YRuZn4 (space group F-43m); HISS+SOC; DOS within ~0.2 eV of E_F: 0.269 states/eV per atom
CaNbB4 (space group #191); DFT (LDA); DOS within ~0.2 eV of E_F: 0.317 states/eV per atom
WFe2Ni (space group #123), biaxially strained by +1.6% in the (001) plane; PBEsol+SOC; DOS within ~0.2 eV of E_F: 0.948 states/eV per atom; largest atomic spin magnetic moment: 0.974 Bohr magnetons; magnitude of the largest atomic orbital magnetic moment: 0.034 Bohr magnetons
A15 V3Si, +1% axial strain in the [110] direction; DFT (LDA); DOS within ~0.2 eV of E_F: 1.532 states/eV per atom
Ni3Fe (space group #139); DFT-PBEsol (remark: doubtful: the average over energy may be far from the value at the Fermi level itself, and can even change the other way); DOS within ~0.2 eV of E_F: 0.993 states/eV per atom
TaTiW4 (space group #12), +0.8% axial strain in the [010] direction; DFT-r2SCAN; DOS within ~0.2 eV of E_F: 0.680 states/eV per atom; strain energy: 1.041 meV/atom; uniaxial tensile stress (negative in compression): 2.450 GPa
NdAlSi2 (space group #164); DFT (LDA); DOS within ~0.2 eV of E_F: 3.155 states/eV per atom; spin polarisation near the Fermi level: 90.44 %; largest atomic spin magnetic moment: 3.223 Bohr magnetons
FeCoPb (space group P63/mmc); rev-vdW-DF2+SOC; DOS within ~0.2 eV of E_F: 1.243 states/eV per atom; largest atomic spin magnetic moment: 2.700 Bohr magnetons; magnitude of the largest atomic orbital magnetic moment: 0.110 Bohr magnetons